Relaxed structures from a DFT study of these cases:
- a regular Si-Si bond with added F near the interface of SiO2 on relaxed Si0.5Ge0.5(001)
- a regular Si-Si bond near the interface of SiO2 on relaxed Si0.5Ge0.5(001)

They can include metastable forms and reference structures, such as a clean host or a free molecule. Learned potentials proposed many of the starting structures, and made any amorphous part.

A periodic cell (FGe47H4O72Si89, net moment 1 μB), relaxed in r2SCAN:
213
Lattice="11.1006 0 0 0 11.1006 0 0.0499 0.6202 30.3851" pbc="T T T"
H 2.653 8.471 0.01
O 10.388 5.635 0.088
O 10.9 0.328 0.424
O 5.368 9.15 0.411
Ge 6.63 1.134 0.541
F 1.94 4.449 0.452
Ge 1.675 7.399 0.477
O 3.537 10.937 0.491
Si 4.77 4.779 0.672
Si 6.66 6.294 0.728
Si 0.947 1.432 0.787
Si 9.559 4.473 0.86
Si 9.878 10.233 0.864
Si 2.678 5.497 1.561
Si 5.798 8.26 1.733
Si 2.702 0.307 1.851
Ge 5.636 2.924 1.934
Ge 0.088 8.547 1.968
Si 8.186 0.139 2.09
Ge 10.99 3.044 2.095
Si 8.22 5.624 2.326
Ge 4.088 7.052 3.104
Ge 4.115 1.598 3.3
Si 1.448 4.385 3.33
Si 6.935 9.704 3.31
Si 1.519 9.885 3.32
Ge 9.584 1.58 3.425
Ge 9.724 7.153 3.375
Si 6.938 4.164 3.555
Ge 0.025 0.133 4.7
Si 2.775 2.993 4.732
Ge 5.472 5.702 4.692
Si 2.879 8.489 4.673
Ge 5.511 11.166 4.661
Ge 0.029 5.702 4.758
Si 8.345 8.508 4.782
Si 8.324 2.91 4.934
Ge 1.424 1.556 6.105
Si 4.123 4.338 6.132
Ge 1.468 7.13 6.094
Ge 6.966 7.054 6.099
Si 4.136 9.859 6.115
Si 9.716 9.88 6.125
Ge 6.924 1.447 6.154
Si 9.722 4.337 6.174
Ge 5.539 2.945 7.513
Ge 0.035 2.96 7.537
Si 2.768 5.69 7.523
Si 8.326 5.678 7.534
Ge 0.033 8.518 7.518
Ge 5.572 8.509 7.498
Si 2.781 11.226 7.505
Si 8.34 11.198 7.538
Ge 4.127 1.54 8.91
Ge 9.701 1.535 8.901
Si 1.426 4.329 8.917
Si 6.973 4.3 8.905
Ge 4.146 7.1 8.887
Ge 9.69 7.099 8.901
Si 1.435 9.878 8.917
Si 6.973 9.857 8.909
Si 8.351 2.946 10.29
Si 2.788 2.971 10.299
Ge 5.551 5.675 10.283
Ge 11.092 5.664 10.3
Si 2.796 8.501 10.299
Si 8.316 8.504 10.292
Ge 0.023 11.236 10.318
Ge 5.574 11.238 10.302
Ge 1.442 1.582 11.71
Ge 6.997 1.567 11.704
Si 4.141 4.328 11.681
Si 9.689 4.295 11.695
Ge 1.428 7.062 11.675
Ge 6.955 7.093 11.683
Si 4.165 9.867 11.672
Si 9.675 9.863 11.655
Si 8.307 5.657 13.046
Ge 11.065 8.469 13.005
Si 2.84 11.253 13.046
Ge 0.025 2.992 13.13
Ge 5.594 3.035 13.076
Si 2.764 5.633 13.097
Ge 5.533 8.495 13.096
Si 8.361 11.229 13.075
Si 1.385 9.874 14.281
Ge 4.249 1.57 14.443
Ge 9.702 6.99 14.423
Si 7.017 9.834 14.43
Ge 9.697 1.565 14.489
Si 6.931 4.436 14.529
Ge 4.066 7.078 14.479
Si 1.446 4.307 14.584
Si 2.618 8.511 15.738
Si 8.316 3.025 15.823
Si 8.38 8.451 15.778
Ge 0.075 11.205 15.787
Ge 5.704 11.229 15.83
Si 2.819 2.857 15.918
Ge 0.046 5.731 15.981
Ge 5.503 5.829 15.977
Ge 3.739 10.242 16.882
Si 2.001 0.836 16.993
Si 10.183 9.395 16.965
Si 0.829 7.747 17.102
Si 7.125 1.55 17.17
Ge 9.811 4.153 17.348
Si 4.21 4.258 17.271
Si 6.946 7.309 17.274
H 10.805 3.084 17.824
O 8.356 0.905 18.08
O 7.625 6.191 18.234
O 6.373 8.46 18.309
H 3.928 9.858 18.342
Si 5.49 2.629 18.428
O 3.258 5.064 18.389
O 9.788 9.823 18.511
O 1.818 0.73 18.654
O 1.056 7.655 18.749
O 4.312 1.557 18.835
Si 8.794 5.464 19.078
Si 8.905 10.986 19.21
Si 2.875 1.545 19.578
O 2.197 2.994 19.639
Si 2.339 4.575 19.639
O 0.86 5.198 19.562
O 9.823 6.617 19.598
O 6.186 3.094 19.817
Si 0.321 6.702 19.835
Si 6.545 9.078 19.8
O 7.583 10.31 19.866
O 9.847 0.662 20.293
O 5.099 9.598 20.343
O 8.104 4.78 20.383
O 7.055 7.934 20.849
Si 6.672 4.199 20.877
O 5.533 5.348 20.921
O 3.157 1.017 21.063
O 2.951 4.98 21.068
O 3.873 7.395 21.096
O 0.648 7.186 21.335
Si 4.169 5.882 21.587
Si 4.308 8.878 21.572
Si 10.408 11.403 21.78
O 3.018 9.712 22.04
O 9.882 9.9 22.018
O 0.909 11.384 22.038
Si 2.507 11.241 22.244
O 6.839 3.455 22.287
Si 6.83 7.909 22.458
O 5.415 8.668 22.761
O 9.763 1.307 22.854
Si 0.524 6.937 22.925
O 6.84 6.4 23.018
O 4.184 5.783 23.201
O 8.003 8.632 23.246
O 10.975 5.498 23.257
Si 9.513 9.116 23.37
O 1.958 7.066 23.637
O 10.633 8.003 23.602
O 3.05 0.63 23.686
Si 6.524 3.034 23.811
O 5.13 2.239 23.92
Si 9.255 1.989 24.223
O 9.737 3.503 24.193
O 7.644 1.98 24.296
Si 3.193 6.336 24.364
Si 10.086 5.018 24.521
Si 7.14 5.908 24.54
Si 4.004 1.418 24.737
O 6.549 4.403 24.695
O 8.741 5.889 24.718
O 9.473 10.05 24.653
O 2.733 5.089 25.264
O 3.931 7.423 25.293
O 3.088 2.51 25.48
O 9.836 1.291 25.561
O 6.501 6.98 25.579
O 10.929 5.123 25.887
Si 10.105 10.832 25.878
O 4.663 11.54 25.862
O 0.597 10.541 25.993
Si 3.172 3.908 26.265
Si 5.173 7.579 26.32
O 5.237 9.135 26.773
O 4.639 4.165 26.887
Si 4.465 10.524 27.123
O 9.413 10.32 27.25
O 2.87 10.281 27.291
Si 1.397 10.907 27.361
O 1.323 1.406 27.494
O 2.198 3.853 27.529
Si 10.67 5.077 27.476
O 4.959 6.673 27.644
O 9.172 5.601 27.803
O 10.838 3.554 28.047
O 6.788 4.737 28.136
Si 5.22 5.12 28.052
Si 1.183 2.829 28.228
O 0.621 6.09 28.182
Si 10.129 9.741 28.583
O 0.576 10.264 28.601
O 4.97 11.128 28.557
O 10.218 8.141 28.659
Si 8.02 5.418 28.915
Si 0.173 7.107 29.369
O 4.559 4.886 29.501
O 7.467 6.798 29.614
H 7.416 2.29 29.705
O 1.57 2.614 29.767
O 9.296 10.285 29.852
O 8.606 4.45 30.1
Si 5.038 11.23 30.196

A periodic cell (FGe47H4O72Si89, charge -1), relaxed in r2SCAN:
213
Lattice="11.1006 0 0 0 11.1006 0 0.0499 0.6202 30.3851" pbc="T T T"
H 2.758 8.3 0.045
O 10.43 5.639 0.168
O 10.916 0.331 0.424
O 5.414 9.209 0.404
O 3.556 10.949 0.448
Ge 6.639 1.19 0.545
F 5.634 5.753 0.534
Ge 1.724 7.29 0.54
Si 3.573 3.729 0.603
Si 0.982 1.453 0.733
Si 7.003 6.583 0.765
Si 9.588 4.474 0.929
Si 9.92 10.228 0.886
Si 2.733 0.374 1.799
Ge 5.524 2.978 1.835
Si 5.934 8.42 1.752
Si 2.843 5.632 1.874
Ge 0.146 8.552 1.973
Si 8.226 0.187 2.068
Ge 11.057 3.044 2.066
Si 8.307 5.635 2.399
Ge 4.255 7.161 3.143
Ge 4.161 1.586 3.307
Si 1.574 9.927 3.294
Ge 9.628 1.614 3.422
Si 1.435 4.411 3.362
Ge 9.79 7.191 3.424
Si 6.99 9.815 3.375
Si 6.889 4.176 3.484
Ge 0.052 0.149 4.68
Ge 5.526 0.109 4.709
Si 2.797 2.997 4.706
Ge 5.518 5.704 4.704
Si 2.907 8.536 4.656
Ge 0.042 5.715 4.8
Si 8.387 8.544 4.79
Si 8.32 2.954 4.873
Ge 1.446 1.574 6.096
Si 4.131 4.354 6.128
Ge 6.995 7.083 6.105
Ge 1.511 7.15 6.095
Si 4.161 9.871 6.135
Si 9.753 9.914 6.135
Ge 6.963 1.496 6.157
Si 9.711 4.346 6.177
Ge 0.048 2.976 7.519
Ge 5.566 2.979 7.504
Si 2.794 5.709 7.521
Si 8.341 5.698 7.534
Ge 0.07 8.543 7.506
Ge 5.596 8.527 7.501
Si 2.795 11.248 7.499
Si 8.368 11.233 7.531
Ge 4.15 1.565 8.897
Ge 9.728 1.558 8.905
Si 1.441 4.345 8.907
Si 6.989 4.327 8.912
Ge 4.173 7.113 8.892
Ge 9.718 7.122 8.891
Si 1.458 9.9 8.921
Si 7 9.883 8.903
Si 2.808 2.992 10.283
Si 8.371 2.969 10.284
Ge 5.57 5.694 10.288
Ge 11.11 5.682 10.287
Si 2.819 8.52 10.291
Si 8.342 8.528 10.278
Ge 0.045 11.256 10.315
Ge 5.593 11.26 10.287
Ge 1.467 1.603 11.703
Ge 7.017 1.585 11.696
Si 4.158 4.343 11.679
Si 9.709 4.316 11.692
Ge 1.447 7.079 11.666
Ge 6.981 7.114 11.678
Si 4.188 9.888 11.665
Si 9.697 9.881 11.651
Si 8.326 5.677 13.043
Ge 11.084 8.485 12.996
Si 2.86 11.27 13.038
Ge 0.045 3.011 13.121
Ge 5.612 3.05 13.068
Si 2.78 5.651 13.088
Ge 5.556 8.515 13.087
Si 8.378 11.246 13.066
Si 1.403 9.89 14.274
Ge 4.269 1.587 14.436
Ge 9.722 7.01 14.421
Si 7.037 9.85 14.426
Ge 9.715 1.583 14.479
Si 6.949 4.449 14.523
Ge 4.084 7.097 14.468
Si 1.464 4.325 14.578
Si 2.635 8.527 15.732
Si 8.33 3.035 15.819
Si 8.396 8.468 15.78
Ge 0.091 11.221 15.778
Ge 5.72 11.243 15.824
Si 2.835 2.872 15.911
Ge 0.064 5.748 15.977
Ge 5.515 5.842 15.967
Ge 3.754 10.258 16.876
Si 2.015 0.851 16.984
Si 10.201 9.416 16.964
Si 0.845 7.765 17.097
Si 7.133 1.562 17.167
Ge 9.827 4.166 17.339
Si 4.222 4.273 17.266
Si 6.958 7.318 17.265
H 10.817 3.099 17.829
O 8.348 0.917 18.101
O 7.633 6.196 18.226
O 6.382 8.457 18.315
H 3.94 9.878 18.338
Si 5.5 2.643 18.424
O 3.264 5.075 18.388
O 9.814 9.851 18.514
O 1.827 0.743 18.647
O 1.069 7.673 18.749
O 4.32 1.579 18.849
Si 8.807 5.475 19.066
Si 8.911 10.994 19.218
Si 2.876 1.56 19.575
O 2.191 3.006 19.638
Si 2.341 4.587 19.632
O 0.864 5.216 19.562
O 9.829 6.637 19.586
O 6.213 3.094 19.812
Si 0.326 6.721 19.827
Si 6.552 9.072 19.805
O 7.605 10.291 19.877
O 9.839 0.676 20.313
O 5.108 9.61 20.339
O 8.117 4.801 20.377
Si 6.697 4.196 20.874
O 5.538 5.323 20.942
O 7.035 7.923 20.865
O 3.142 1.028 21.063
O 2.953 4.989 21.063
O 3.897 7.396 21.079
O 0.641 7.206 21.331
Si 4.173 5.883 21.587
Si 4.309 8.886 21.558
Si 10.401 11.417 21.799
O 3.01 9.709 22.015
O 9.833 9.932 22.049
O 0.903 11.358 22.037
Si 2.502 11.237 22.238
O 6.906 3.443 22.276
Si 6.799 7.904 22.474
O 5.399 8.694 22.765
O 9.807 1.344 22.881
Si 0.502 6.951 22.92
O 6.758 6.407 23.053
O 10.921 5.521 23.235
O 4.162 5.805 23.199
O 7.987 8.598 23.258
Si 9.482 9.119 23.387
O 1.933 7.07 23.637
O 10.624 8.026 23.601
O 3.046 0.617 23.682
O 5.196 2.13 23.828
Si 6.551 2.997 23.786
O 7.702 2.005 24.325
Si 9.312 1.992 24.274
O 9.839 3.491 24.305
Si 3.168 6.34 24.366
Si 10.063 5.05 24.526
Si 7.061 5.868 24.559
Si 4.056 1.386 24.701
O 6.474 4.358 24.674
O 8.665 5.836 24.682
O 9.409 10.028 24.685
O 2.706 5.072 25.226
O 3.897 7.41 25.323
O 3.215 2.532 25.439
O 9.87 1.24 25.59
O 6.435 6.887 25.656
O 4.7 11.508 25.829
O 10.88 5.307 25.885
Si 10.103 10.773 25.901
O 0.588 10.428 25.975
Si 3.199 3.92 26.243
Si 5.121 7.55 26.379
O 5.258 9.12 26.762
O 4.626 4.271 26.909
Si 4.491 10.512 27.107
O 2.894 10.258 27.245
O 9.438 10.269 27.286
Si 1.413 10.857 27.316
O 1.317 1.359 27.356
O 2.147 3.804 27.431
Si 10.581 5.057 27.452
O 4.84 6.735 27.747
O 10.751 3.476 27.822
O 9.061 5.523 27.789
Si 1.099 2.779 28.08
Si 5.033 5.178 28.205
O 0.564 5.943 28.268
O 6.604 4.883 28.465
O 4.988 11.137 28.528
Si 10.187 9.703 28.611
O 0.622 10.265 28.598
O 10.332 8.104 28.652
Si 7.993 5.487 29.008
Si 0.218 7.043 29.415
O 4.104 4.825 29.45
O 1.405 2.616 29.63
H 7.439 2.312 29.7
O 7.734 6.98 29.652
O 9.35 10.223 29.881
O 8.61 4.504 30.159
Si 5.07 11.28 30.173

A periodic cell (FGe47H4O72Si89, net moment 1 μB), relaxed in r2SCAN:
213
Lattice="11.1006 0 0 0 11.1006 0 0.0499 0.6202 30.3851" pbc="T T T"
H 2.76 8.304 0.017
O 10.474 5.567 0.121
O 10.948 0.354 0.349
O 5.376 9.21 0.404
O 3.554 10.99 0.432
Ge 6.658 1.164 0.509
F 5.632 5.744 0.548
Ge 1.69 7.323 0.485
Si 3.818 3.971 0.669
Si 0.982 1.46 0.775
Si 7.01 6.592 0.751
Si 9.934 10.26 0.836
Si 9.59 4.459 0.913
Si 5.924 8.423 1.738
Si 2.733 0.341 1.814
Ge 5.585 2.906 1.876
Si 2.766 5.698 1.895
Ge 0.134 8.573 1.943
Si 8.243 0.187 2.049
Ge 11.024 3.033 2.094
Si 8.327 5.653 2.375
Ge 4.265 7.164 3.147
Ge 4.144 1.572 3.32
Si 1.56 9.913 3.296
Ge 9.615 1.597 3.442
Si 1.416 4.399 3.37
Ge 9.795 7.207 3.413
Si 6.996 9.815 3.355
Si 6.906 4.207 3.479
Ge 0.049 0.141 4.689
Ge 5.534 0.102 4.703
Si 2.794 2.999 4.713
Ge 5.512 5.702 4.709
Si 2.895 8.525 4.658
Ge 0.035 5.727 4.798
Si 8.383 8.546 4.782
Si 8.306 2.952 4.874
Ge 1.44 1.572 6.099
Si 4.129 4.351 6.132
Ge 1.504 7.147 6.103
Ge 6.995 7.087 6.101
Si 4.162 9.866 6.126
Si 9.747 9.907 6.139
Ge 6.952 1.496 6.161
Si 9.705 4.351 6.169
Ge 0.037 2.976 7.514
Ge 5.558 2.975 7.51
Si 2.79 5.706 7.522
Si 8.337 5.698 7.53
Ge 0.062 8.539 7.513
Ge 5.591 8.524 7.5
Si 2.794 11.241 7.493
Si 8.364 11.232 7.529
Ge 4.144 1.556 8.899
Ge 9.722 1.554 8.904
Si 1.434 4.342 8.904
Si 6.986 4.325 8.91
Ge 4.169 7.11 8.893
Ge 9.713 7.116 8.894
Si 1.455 9.898 8.919
Si 6.996 9.881 8.901
Si 2.8 2.985 10.28
Si 8.366 2.966 10.282
Ge 5.567 5.691 10.287
Ge 11.106 5.677 10.288
Si 2.815 8.516 10.29
Si 8.337 8.524 10.276
Ge 0.041 11.253 10.313
Ge 5.59 11.255 10.288
Si 9.693 9.876 11.649
Ge 1.46 1.598 11.704
Ge 7.013 1.582 11.696
Si 4.154 4.338 11.674
Si 9.705 4.311 11.69
Ge 1.443 7.075 11.666
Ge 6.976 7.112 11.677
Si 4.183 9.882 11.664
Si 8.323 5.673 13.039
Ge 11.078 8.48 12.996
Si 2.855 11.265 13.035
Ge 0.039 3.006 13.121
Ge 5.607 3.046 13.066
Si 2.777 5.645 13.085
Ge 5.55 8.511 13.087
Si 8.375 11.241 13.064
Si 1.399 9.885 14.272
Ge 4.264 1.581 14.433
Ge 9.716 7.003 14.42
Si 7.033 9.846 14.424
Ge 9.711 1.577 14.479
Si 6.945 4.447 14.519
Ge 4.081 7.09 14.467
Si 1.46 4.32 14.575
Si 2.632 8.521 15.729
Si 8.328 3.033 15.814
Si 8.39 8.461 15.777
Ge 0.087 11.215 15.776
Ge 5.716 11.24 15.821
Si 2.83 2.865 15.906
Ge 0.06 5.742 15.974
Ge 5.515 5.837 15.966
Ge 3.752 10.252 16.873
Si 2.012 0.844 16.981
Si 10.197 9.406 16.958
Si 0.843 7.758 17.096
Si 7.132 1.56 17.162
Ge 9.827 4.157 17.337
Si 4.221 4.265 17.259
Si 6.957 7.311 17.273
H 10.82 3.087 17.814
O 8.356 0.911 18.08
O 7.635 6.184 18.225
O 6.384 8.447 18.326
H 3.943 9.869 18.334
Si 5.497 2.636 18.421
O 3.267 5.073 18.377
O 9.803 9.836 18.506
O 1.826 0.738 18.642
O 1.066 7.665 18.746
O 4.322 1.565 18.84
Si 8.808 5.464 19.067
Si 8.909 10.99 19.204
Si 2.879 1.553 19.57
O 2.202 3.003 19.629
Si 2.349 4.583 19.625
O 0.87 5.206 19.553
O 9.831 6.624 19.587
O 6.195 3.103 19.81
Si 0.328 6.708 19.825
Si 6.553 9.076 19.811
O 7.595 10.305 19.865
O 9.843 0.667 20.295
O 5.108 9.608 20.346
O 8.119 4.785 20.377
Si 6.688 4.202 20.869
O 5.552 5.352 20.932
O 7.055 7.946 20.882
O 3.143 1.024 21.059
O 2.966 4.987 21.053
O 3.89 7.402 21.093
O 0.648 7.183 21.332
Si 4.18 5.887 21.581
Si 4.309 8.89 21.569
Si 10.397 11.396 21.779
O 3.01 9.713 22.027
O 9.856 9.896 22.015
O 0.897 11.367 22.035
Si 2.496 11.24 22.234
O 6.866 3.453 22.278
Si 6.813 7.928 22.489
O 5.401 8.699 22.775
O 9.766 1.298 22.864
Si 0.508 6.928 22.919
O 6.787 6.425 23.065
O 10.943 5.495 23.249
O 4.176 5.792 23.195
O 7.989 8.638 23.288
Si 9.505 9.116 23.372
O 1.938 7.052 23.642
O 10.62 7.996 23.594
O 3.032 0.629 23.68
Si 6.524 3.013 23.79
O 5.13 2.212 23.869
Si 9.246 1.976 24.228
O 9.711 3.496 24.192
O 7.635 1.956 24.294
Si 3.179 6.322 24.358
Si 10.047 5.015 24.507
Si 7.096 5.886 24.566
Si 4.022 1.395 24.713
O 6.524 4.371 24.69
O 8.7 5.879 24.714
O 9.505 10.054 24.652
O 2.725 5.05 25.225
O 3.904 7.394 25.319
O 3.146 2.484 25.507
O 9.828 1.289 25.576
O 6.453 6.897 25.667
O 4.696 11.503 25.817
O 10.876 5.127 25.881
Si 10.128 10.832 25.881
O 0.625 10.574 25.996
Si 3.182 3.902 26.254
Si 5.128 7.55 26.367
O 5.251 9.115 26.77
O 4.624 4.229 26.914
Si 4.493 10.516 27.097
O 9.454 10.28 27.248
O 2.901 10.272 27.277
Si 1.428 10.886 27.375
O 2.155 3.843 27.474
Si 10.593 5.023 27.461
O 1.355 1.373 27.587
O 4.845 6.72 27.733
O 9.075 5.501 27.794
O 10.79 3.493 27.995
Si 1.161 2.833 28.217
Si 5.054 5.167 28.167
O 0.565 6.009 28.182
O 6.612 4.861 28.451
O 5.004 11.146 28.518
Si 10.164 9.7 28.583
O 0.621 10.19 28.595
O 10.248 8.098 28.681
Si 7.996 5.472 28.997
Si 0.19 7.046 29.371
O 4.142 4.835 29.455
O 7.719 6.965 29.638
H 7.434 2.33 29.673
O 1.544 2.775 29.775
O 9.336 10.27 29.843
O 8.585 4.494 30.17
Si 5.06 11.28 30.155

A periodic cell (FGe47H4O72Si89, net moment 1 μB), relaxed in r2SCAN:
213
Lattice="11.1006 0 0 0 11.1006 0 0.0499 0.6202 30.3851" pbc="T T T"
O 10.491 5.484 0.064
O 10.981 0.374 0.337
O 5.276 9.165 0.447
O 3.532 11.015 0.419
Ge 6.651 1.136 0.502
F 5.354 5.789 0.451
Ge 1.654 7.325 0.466
Si 4.329 4.541 0.643
Si 7.608 7.08 0.687
Si 0.989 1.482 0.819
Si 9.937 10.291 0.802
Si 9.575 4.457 0.927
Si 5.92 8.345 1.723
Si 2.737 0.339 1.825
Ge 5.62 2.925 1.857
Si 2.707 5.706 1.904
Ge 0.115 8.588 1.924
Si 8.238 0.17 2.044
Ge 10.984 3.022 2.124
Si 8.357 5.726 2.36
Ge 4.243 7.154 3.146
Ge 4.152 1.606 3.295
Si 6.988 9.783 3.334
Si 1.555 9.911 3.289
Si 6.927 4.251 3.442
Si 1.403 4.374 3.377
Ge 9.839 7.215 3.445
Ge 9.591 1.576 3.458
Ge 0.048 0.135 4.691
Ge 5.551 0.113 4.671
Si 2.802 3 4.716
Ge 5.508 5.704 4.696
Si 2.888 8.525 4.655
Ge 0.067 5.734 4.818
Si 8.393 8.552 4.78
Si 8.303 2.976 4.859
Ge 6.953 1.51 6.146
Ge 1.443 1.568 6.094
Si 4.138 4.354 6.132
Ge 7 7.088 6.089
Ge 1.522 7.153 6.124
Si 4.169 9.88 6.101
Si 9.749 9.905 6.145
Si 9.714 4.355 6.163
Ge 0.04 2.975 7.51
Ge 5.559 2.972 7.509
Si 2.806 5.708 7.529
Si 8.338 5.698 7.523
Ge 0.062 8.537 7.519
Ge 5.596 8.531 7.482
Si 2.799 11.237 7.486
Si 8.366 11.242 7.52
Ge 4.146 1.552 8.896
Ge 9.727 1.554 8.902
Si 1.439 4.341 8.9
Si 6.992 4.323 8.906
Ge 4.183 7.116 8.891
Ge 9.712 7.111 8.893
Si 1.46 9.895 8.917
Si 6.999 9.885 8.889
Si 2.801 2.98 10.278
Si 8.37 2.963 10.279
Ge 5.576 5.691 10.283
Ge 11.109 5.673 10.286
Si 2.82 8.513 10.288
Si 8.336 8.524 10.27
Ge 0.045 11.25 10.31
Ge 5.593 11.252 10.284
Si 9.695 9.871 11.644
Ge 1.463 1.593 11.702
Ge 7.017 1.577 11.692
Si 4.157 4.335 11.667
Si 9.709 4.306 11.688
Ge 1.447 7.071 11.664
Ge 6.981 7.111 11.676
Si 4.187 9.878 11.663
Si 8.327 5.669 13.035
Ge 11.08 8.474 12.994
Si 2.857 11.258 13.033
Ge 0.04 3 13.119
Ge 5.609 3.042 13.06
Si 2.78 5.639 13.082
Ge 5.551 8.505 13.086
Si 8.377 11.234 13.061
Si 1.402 9.876 14.271
Ge 4.266 1.575 14.427
Ge 9.719 6.996 14.42
Si 7.035 9.838 14.423
Ge 9.713 1.569 14.476
Si 6.949 4.443 14.513
Ge 4.084 7.082 14.467
Si 1.461 4.313 14.572
Si 2.632 8.511 15.73
Si 8.328 3.026 15.808
Si 8.388 8.45 15.779
Ge 0.088 11.205 15.776
Ge 5.717 11.233 15.816
Si 2.829 2.855 15.9
Ge 0.062 5.733 15.975
Ge 5.52 5.829 15.964
Ge 3.755 10.242 16.87
Si 2.014 0.834 16.98
Si 10.197 9.394 16.955
Si 0.843 7.748 17.1
Si 7.135 1.553 17.157
Si 4.223 4.252 17.246
Ge 9.827 4.144 17.334
Si 6.958 7.299 17.282
H 10.82 3.072 17.805
O 8.362 0.902 18.067
O 7.635 6.168 18.231
O 6.389 8.432 18.341
H 3.949 9.858 18.331
Si 5.495 2.623 18.415
O 3.276 5.068 18.363
O 9.796 9.82 18.502
O 1.829 0.727 18.642
O 4.33 1.542 18.837
O 1.061 7.651 18.751
Si 8.806 5.442 19.072
Si 8.909 10.981 19.194
O 0.875 5.183 19.531
Si 2.886 1.538 19.567
O 2.222 2.993 19.617
Si 2.359 4.574 19.61
O 9.832 6.598 19.593
O 6.174 3.107 19.807
Si 0.33 6.68 19.823
Si 6.556 9.074 19.821
O 7.591 10.31 19.86
O 9.85 0.655 20.281
O 8.117 4.761 20.382
O 5.108 9.604 20.353
Si 6.675 4.2 20.868
O 5.562 5.373 20.924
O 7.067 7.961 20.906
O 2.974 4.985 21.037
O 3.14 1.017 21.061
O 3.886 7.404 21.104
O 0.656 7.125 21.336
Si 4.183 5.886 21.575
Si 4.307 8.89 21.577
Si 10.393 11.374 21.766
O 3 9.708 22.026
O 9.88 9.859 21.98
O 0.89 11.376 22.045
Si 2.49 11.235 22.237
O 6.812 3.452 22.28
Si 6.819 7.951 22.513
O 9.719 1.256 22.845
O 5.397 8.707 22.787
Si 0.508 6.879 22.923
O 6.802 6.446 23.086
O 4.179 5.769 23.187
O 10.964 5.445 23.284
O 7.987 8.684 23.312
Si 9.526 9.102 23.353
O 10.596 7.94 23.569
O 3.034 0.612 23.684
O 1.935 7.024 23.65
Si 6.487 3.018 23.797
O 5.072 2.26 23.919
O 9.606 3.486 24.106
Si 9.184 1.956 24.191
O 7.573 1.916 24.265
Si 3.179 6.286 24.354
Si 10.024 4.965 24.51
Si 7.111 5.89 24.581
O 9.62 10.062 24.611
Si 3.996 1.379 24.74
O 6.543 4.374 24.698
O 8.716 5.887 24.734
O 2.725 5.004 25.209
O 3.904 7.358 25.315
O 9.775 1.308 25.555
O 3.076 2.42 25.556
O 6.46 6.889 25.687
O 4.701 11.486 25.826
O 10.828 4.961 25.901
Si 10.157 10.868 25.86
O 0.662 10.713 26.01
Si 3.149 3.862 26.26
Si 5.118 7.519 26.373
O 5.229 9.083 26.785
O 4.607 4.158 26.902
Si 4.497 10.498 27.111
O 9.476 10.257 27.198
O 2.903 10.282 27.294
Si 1.445 10.923 27.417
O 2.139 3.867 27.496
Si 10.564 4.983 27.488
O 4.816 6.659 27.717
O 1.396 1.385 27.76
O 9.042 5.439 27.824
O 10.81 3.5 28.126
Si 5.035 5.106 28.144
O 0.517 6.063 28.102
Si 1.198 2.871 28.326
O 6.587 4.803 28.454
O 5.018 11.111 28.536
Si 10.156 9.708 28.56
O 0.626 10.14 28.572
O 10.178 8.111 28.74
Si 7.951 5.439 29.023
Si 0.158 7.042 29.345
O 4.133 4.762 29.458
O 7.642 6.939 29.593
H 7.422 2.275 29.65
O 9.342 10.375 29.779
O 1.613 2.873 29.88
O 8.524 4.492 30.226
Si 5.04 11.241 30.176
H 2.792 8.903 30.377
